Calculations on OsSrF6 (#2) with r2SCAN yield a m*_DOS (electrons) of 24 m0, a conduction band effective density of states Nc at 300 K of 2.9e+21 per cm³, a separation between the lowest conduction band and the next one of the same spin of 0.06 eV, a DOS effective mass m*_DOS (holes) of 35 m0, an effective DOS Nv (T = 300 K) of 5.2e+21 per cm³ and an energy offset ΔE to the next same-spin valence band of 0.62 eV.